Simulation summary

formula; symmetry; functional; result
orthorhombic InNb₄Te₈ (indium niobium telluride); Imm2, No. 44; r2SCAN+rVV10; "barycentre of the filled part of the Te 5s band referenced to the valence band edge E_v -11.17 eV; Te 5p orbital occupancy per atom 4.2; barycentre of the filled part of the Te 5p band referenced to the valence band edge E_v -2.80 eV"
Rb3MgGe2Br9; P-3m1; r2SCAN+rVV10; barycentre of the filled part of the Br 4p band referenced to the valence band edge E_v -2.27 eV
monoclinic AcHCl₂; P2₁/m, No. 11; r²SCAN; barycentre of the filled part of the Cl 3p band referenced to the valence band edge E_v -2.13 eV
hexagonal Cu₂U₃Se₇ (copper uranium selenide); P6₃, No. 173; r²SCAN; barycentre of the filled part of the Se 4p band referenced to the valence band edge E_v -3.10 eV
Rb3UCl7; Cm; r2SCAN+U; barycentre of the filled part of the Cl 3p band referenced to the valence band edge E_v -1.99 eV
trigonal RbGeSbBr₆; P312, No. 149; r2SCAN+rVV10; "barycentre of the filled part of the Sb 5s band referenced to the valence band edge E_v -7.43 eV; Sb 5p orbital occupancy per atom 2.1; Br 4p orbital occupancy per atom 5.4; barycentre of the filled part of the Br 4p band referenced to the valence band edge E_v -1.91 eV"
KBiSe2; R-3m; r2SCAN+rVV10; barycentre of the filled part of the Se 4p band referenced to the valence band edge E_v -1.49 eV
monoclinic BaCa₂SnBr₈ (barium calcium tin bromide); P2/m, No. 10; r2SCAN+rVV10; barycentre of the filled part of the Br 4p band referenced to the valence band edge E_v -2.08 eV